compound  space group  case  functional  remark  substitutional energy [eV]
rhombohedral Y₂Sc₃In₂N₇  R3m, no. 160  zirconium substituting for scandium (Zr(Sc)) (site 3 of 3), 1-in-9 replacement  MS-B86bl  doubtful: it includes the strain energy of another functional's geometry  0.18
rock salt MgSe  Fm-3m, no. 225  bismuth substituting for magnesium (Bi(Mg)), 1-in-16 replacement  WC  doubtful: it includes the strain energy of another functional's geometry  3.62
orthorhombic WMo₃Se₄Te₄  Pmm2, no. 25  iron substituting for molybdenum (Fe(Mo)) (site 3 of 3), 1-in-6 replacement  PET-OMat-S (machine-learned potential)  doubtful: it includes the strain energy of another functional's geometry  1.46
Ag2CdSiS4  Pmn21  W substituting for Cd, 1 in 4  PBEsol  -  3.82
MgAgCuIn  F-43m  Ga substituting for In, 1 in 8  PBEsol  doubtful  -0.10
monoclinic ScCoTiSi₂  C2/m, no. 12  manganese substituting for cobalt (Mn(Co)), 1-in-6 replacement  TM  doubtful: it includes the strain energy of another functional's geometry  0.71
rhombohedral GaS  R-3m, no. 166  iodine substituting for sulfur (I(S)), 1-in-14 replacement  LDA  doubtful: it includes the strain energy of another functional's geometry  1.89
W2MoSe2Te4  P-6m2  Nb substituting for Mo, 1 in 4  LDA  doubtful: it includes the strain energy of another functional's geometry  -1.00
tetragonal Nb₃Si₂  P4/mbm, no. 127  zirconium substituting for niobium (Zr(Nb)) (6-fold site), 1-in-18 replacement  MACE-MPA-0 (machine-learned potential)  -  -0.40
delta-MoN  P6₃mc, no. 186  chromium substituting for molybdenum (Cr(Mo)) (site 1 of 2), 1-in-16 replacement  LDA  doubtful: it includes the strain energy of another functional's geometry  0.13
C1b NiMnSb  -  palladium substituting for nickel (Pd(Ni)), 1-in-8 replacement  PET-OMat-S (machine-learned potential)  -  -0.08
BaPtAs2O8  C2/m  Sb substituting for As, 1 in 6  BLYP  doubtful: it includes the strain energy of another functional's geometry  0.49